First-principles data

crystal, system, theory, remark, result
H-terminated Si(100)-(2×1) (one H per dimer atom), "band of the C-C stretch of CH bonded to two C and Ru (the higher in wavenumber of 2 such; 2 modes per cell) at the reacting site after the step Si-H* + RuCp2 → Si-Ru(C5H5)* + CpH, A_cell = 1.2 nm²", r2SCAN+rVV10, "not checked against measurements; this method's intensities are noisy on Si and Ge, and weak ones by twofold or more; the product may have lower forms", IR intensity per cell from the dynamic dipole normal to the surface 1.5 km/mol
α-cristobalite SiO2(101) with 4.9 single silanols per nm², "band of the bend of CH bonded to two C (mixed with the skeletal bend at C bonded to two C and Si; the 6th highest in wavenumber of 7 such; one mode per cell) at the reacting site after the step O-H* + SiPh(OMe)3 → O-SiPh(OMe)2* + MeOH, 1.6 nm² cell", r2SCAN+rVV10, not checked against measurements; the product may have lower forms, IR intensity per cell from the dynamic dipole normal to the surface 1.8 km/mol
"β-Si3N4(0001) (NH2: 6.0 nm⁻², NH: 6.0 nm⁻²)", "band of the N-C stretch of CH2 bonded to C and N (mixed with the N-C stretch of CH3 bonded to N; rock of CH3 bonded to C; 2 modes per cell) at the reacting site after the step N-H* + Hf(NEtMe)4 → N-Hf(NEtMe)3* + HNEtMe, A_cell = 1.5 nm²", r2SCAN+rVV10, not checked against measurements; the product may have lower forms, IR intensity per cell from the dynamic dipole normal to the surface 11 km/mol
hydroxylated monoclinic HfO2(-111) with terminal and bridging OH densities of 2.3 and 2.3 nm⁻² respectively, "band of the bend of OH bonded to two Hf (the lower in wavenumber of 2 such; 3 modes per cell), A_cell = 1.3 nm²", DFT-PBEsol, not checked against measurements, IR intensity per cell from the dynamic dipole normal to the surface 78 km/mol
dimerized Ge(100)-(2×1) slab with one Ge–OH and one Ge–H bond per dimer (all Ge–OH on the same side of the row), "band of the Ge-O stretch of OH bonded to Ge (4 modes per cell), A_cell = 1.3 nm²", DFT-PBEsol, "not checked against measurements; rough, from few k-points", "IIR per cell (in-plane, x + y) 120 km/mol"
hydroxylated wurtzite ZnO(0001) (5.6 bridging OH/nm²), "band of the rock of CH3 bonded to Si (mixed with the antisymmetric Si-C stretch of CH3 bonded to Si; the 3rd highest in wavenumber of 3 such; 2 modes per cell) at the reacting site after the step O-H* + SiMe3(NMe2) → O-SiMe3* + HNMe2, A_cell = 1.1 nm²", rev-vdW-DF2, not checked against measurements; the slab has an unscreened polarization field; the product may have lower forms, IR intensity per cell from the dynamic dipole normal to the surface 0.0 km/mol
"AlN(10-10), with one F on each top Al and one H on each top N", "band of the bend of NH bonded to three Al (12 modes per cell), A_cell = 0.9 nm²", DFT-PBEsol, "not checked against measurements; rough, from few k-points", "IIR per cell (in-plane, x + y) 2400 km/mol"
hydroxylated α-Al2O3(0001) with a bridging OH density of 15.3 nm⁻², "band of the Mo-F stretch of F bonded to Mo (2 modes per cell) at the reacting site before the step O-MoF5* + H2O → O-MoF4(OH)* + HF (earlier: MoF6 binds at O-H and loses F as HF), A_cell = 1.4 nm²", rev-vdW-DF2, not checked against measurements, IR intensity per cell from the dynamic dipole normal to the surface 84 km/mol